crystal, symmetry, system, theory, remark, calculated band gap [eV], experiment
MnNi2Sb, P4/mmm, on the lattice of MnNi2As, PBEsol+DMFT, -, 0.00, -
Cu₅NiPt₄, "P4/mmm, #123", (001) in-plane biaxial strain of +2%, LDA, -, 0.00, -
C₈H₂₀Cu₂I₂N₄S₄, "P1̄, #2", at a pressure of 2 GPa, DD-RSH-CAM, -, 4.54, -
Al₃AsInSb₃, "P3m1, #156", (112̄0) in-plane biaxial strain of -1%, CAM-B3LYP, -, 2.83, -
C₈H₆Te₂, "P2₁/c, #14", at a pressure of 1.5 GPa, HSE06+D3, -, 2.45, -
rutile vanadium(IV) oxide, "P4₂/mnm, #136", parallel spin configuration, BEEF-vdW, -, 0.00, VO2 (P21/c): band gap = 0.6 eV (298 K)
Mo₃ReS₇Se, "P3m1, #156", -, r²SCAN+D3(BJ), -, 0.00, -
S₄Se₂Sn₂W, "P6̄m2, #187", -, rev-vdW-DF2, -, 0.00, -
BiBrPo, "P3m1, #156", "uniaxial ε_[112̄0] = +3%, ε_⊥ = 0", r²SCAN+D3(BJ), -, 0.92, -
Pd4NiCuGa2, P4/mmm, -, r2SCAN, -, 0.00, -
Mo₃Re₅, "P4/mmm, #123", -, PBEsol+SOC, -, 0.00, -
UMo4C4, I4/m, -, LDA+SOC, -, 0.00, -
Co₄InNi, "P6̄m2, #187", -, LDA, -, 0.00, -
Co₅Ir, "P4/mmm, #123", (001) in-plane biaxial strain of -1.5%, LDA, -, 0.00, -
CrF₆Pt, "P1̄, #2", alternating spin-up and spin-down (001) planes, HSE06, -, 2.73, -
PtSSe, "P2/m, #10", "ordered, space group P2/m, 58% unlike pairs", rev-vdW-DF2, doubtful: the gap is so narrow that the bands may be crossed or inverted, 0.13, -